First-principles data

an O vacancy with added H near the interface of SiO2 on Si(001) (model 2) (0.8 Å into the Si from interface 1) was studied in TASK (remark: one site in one model; shallow levels aren't counted; the passivant doesn't stay bonded at the defect; includes a wider rearrangement of the stack), where its energetically favored charge state with EF at the VBM of silicon equals 1 e and its stable charge state with the Fermi level at the conduction band minimum of Si equals -1 e.
the H interstitial near the interfaces of a HfO2/SiO2/Si(001) gate stack (0.7 Å on the Si side of interface 1, the top Si(001) face under SiO2, coordinated by 2 Si at charge +1 and by 1 Si at charge -1) was studied in HSE06 (remark: one site in one model; shallow levels aren't counted), where its energetically favored charge state with EF at the VBM of silicon equals 1 e and its stable charge state with the Fermi level at the conduction band minimum of Si equals -1 e.
a Si dangling bond (backed by three Si) near the interface of Hf0.5Zr0.5O2/SiO2 on Si(001) (0.7 Å into the Si from interface 4, the lower (001) face of Si against SiO2) was studied in HISS (remark: one site in one model; shallow levels aren't counted), where its energetically favored charge state with EF at the VBM of silicon equals 1 e and its stable charge state with the Fermi level at the conduction band minimum of Si equals -1 e.
Within r²SCAN, nitrogen vacancy near the interface of silicon (111) with Si3N4 (at a depth of 2.2 Å in amorphous Si3N4 from interface 2, 3-fold coordinated by Si) (remark: one site in one model; shallow levels aren't counted) is found to have an energetically favored charge state with EF at the VBM of silicon of 1 e and a stable charge state with the Fermi level at the conduction band minimum of Si of -1 e.
Within HSE06, a Si vacancy near the interface of HfO2 on Si(001) (4.6 Å into the Si from interface 1, the upper (001) face of Si against HfO2, at a site bonded to 4 Si) (remark: one site in one model; shallow levels aren't counted; the defect moves or rebonds away from this site) is found to have an energetically favored charge state with EF at the VBM of silicon of 0.00 e and a stable charge state with the Fermi level at the conduction band minimum of Si of -1 e.